DFT results

Formula & Symmetry & System & Theory & Result \\
\hline
FeMnSr₂O₆ & Fm3̄m & - & r2SCAN+U & bare plasma frequency ωpl 3.25 eV; root-mean-square Fermi velocity 3.80 ×10⁵ m/s; ρ0λ product 20.6 ×10⁻¹⁶ Ω m²; charge-current spin polarization Pj 71 % \\
TiNa₂O₃ & C2/c & - & r2SCAN & electron effective mass 3.10 m_e \\
Mo₃W₂Si₃ & Ibam & - & r2SCAN & bare plasma frequency ωpl 3.48 eV; root-mean-square Fermi velocity 3.78 ×10⁵ m/s; ρ0λ product 16.2 ×10⁻¹⁶ Ω m²; ωp,min 3.33 eV; largest principal plasma frequency 3.63 eV; resistivity–mean free path product along the best axis 14.8 ×10⁻¹⁶ Ω m² \\
VSrLi₂Cl₆ & R3 & - & r2SCAN+U & E_form -2.1 eV per atom \\
CaP₃ & C2/m & - & HSE06 & calculated band-gap energy 0.7 eV \\
PdMo₄Zr₉ & P6₃/mmc & - & r2SCAN & E_form -0.1 eV per atom \\
FeAgNaCl₄ & I2₁2₁2₁ & - & r2SCAN+U & shortest Fe–Cl bond length 2.34 angstrom; shortest Ag–Cl bond length 2.72 angstrom; shortest Na–Cl bond length 2.77 angstrom \\
V₂Sr₃O₃S₄ & P6₃ & - & r2SCAN & Bader partial charge averaged over Sr sites 1.61 e; Bader partial charge averaged over V sites 1.81 e; Bader partial charge averaged over O sites -1.14 e; Bader partial charge averaged over S sites -1.25 e \\
MgBaO₂ & P3₁21 & - & r2SCAN & bulk elastic modulus 86 GPa \\
Zn₂Ni₉V & P4/mmm & - & r2SCAN & shear modulus 97.3 GPa; Young's modulus 253 GPa; Poisson's coefficient ν 0.30; ρ 8.98 g/cc; modulus of hydrostatic compression 208 GPa; universal elastic anisotropy (AU) 1.1 \\
PtNi₂Co & P4/mmm & - & r2SCAN & DOS(EF) 0.90 per eV per atom \\
Sn₅Ir₃Sr₂ & Ibam & - & r2SCAN & E_form -0.5 eV per atom \\
ZnZr₂ & I4/mcm & - & r2SCAN & Bader partial charge averaged over Zr sites 0.65 e; Bader partial charge averaged over Zn sites -1.20 e \\
Li₂CsBrCl₂ & Cmcm & - & r2SCAN+rVV10 & Bader partial charge averaged over Cs sites 0.88 e; Bader partial charge averaged over Li sites 0.89 e; Bader partial charge averaged over Br sites -0.88 e; Bader partial charge averaged over Cl sites -0.89 e \\
TeS₂O₈ & C2/m & - & r2SCAN+rVV10 & elastic constant C44 17.4 GPa; elastic constant C55 28.8 GPa; elastic constant C66 3.2 GPa; elastic constant C15 -16.6 GPa; elastic constant C25 -7.1 GPa; elastic constant C35 -2.1 GPa \\
Sb2O2(SO4) & P21212 & - & HSE06 & calculated lowest direct bandgap 5.35 eV; calculated band gap in the presence of spin-orbit coupling 5.10 eV; calculated minimum vertical band gap in the presence of SOC 5.25 eV \\
W3NiP4 & Pm & - & r2SCAN & Bader volume averaged over W sites 13.6 Å^3; Bader volume averaged over Ni sites 10.4 Å^3; Bader volume averaged over P sites 15.3 Å^3 \\
Th₃Ce₂O₉ & I4̄m2 & - & r2SCAN+U shifted to the HSE06 gap & refractive index in the long-wavelength limit 2.07; ε∞ 4.28; real part of the complex refractive index at 589 nm 2.32; long-wavelength birefringence 0.074; birefringence at 589 nm 0.411; direct absorption edge (α = 1 μm⁻¹) 1.98 eV \\
VMnRuGa & P4mm & 99Ru Mössbauer spectrum & r2SCAN & Ru Mössbauer isomer shift with respect to ruthenium metal -0.28 mm/s; electric quadrupole interaction parameter eQV_zz for ruthenium -0.52 mm/s; ruthenium electric field gradient (Vzz) -6.77 ×10²¹ V/m²; asymmetry parameter of the electric field gradient at Ru 0.00 \\
Ga₂Na₂O₃ & C2/m & - & r2SCAN + spin-orbit coupling & valence-band spin splitting Δv 0.00 meV; coefficient α of the SOC-induced valence-band spin splitting 0.00 eV Å; conduction-band spin splitting 0.00 meV; conduction band spin splitting parameter αc 0.00 eV Å \\
Al₁₀Rh₂La & Cmcm & - & r2SCAN & R(450 nm) 59 %; R(550 nm) 62 %; R(633 nm) 62 %; R(650 nm) 62 % \\
MnCuLa₂O₆ & C2/m & - & r2SCAN+U & rate of change of the band gap with pressure -37.8 meV/GPa; calculated bandgap volume deformation potential αV 5.80 eV; calculated direct band gap deformation potential ∂Eg,dir/∂ln V 5.06 eV; log-log slope of magnetic moment versus volume 0.17; modulus of hydrostatic compression 153 GPa \\
AlAu₈Hf₂ & Immm & - & r2SCAN & volume-specific absorption cross-section σ_abs/V of a small sphere in H₂O (400–700 nm) 16 μm²/μm³; volume-specific absorption cross-section σ_abs/V of a small sphere in H₂O (700–1350 nm) 4.8 μm²/μm³ \\
YFeSn2 & P-1 & - & r2SCAN & number of electrons in occupied 4d states per Y atom 2.1; occupied Y 4d band centre relative to EF -2.20 eV; number of electrons in occupied 3d states per Fe atom 6.8; occupied Fe 3d band centre relative to EF -2.34 eV; number of electrons in occupied 5s states per Sn atom 1.4; occupied Sn 5s band centre relative to EF -7.69 eV \\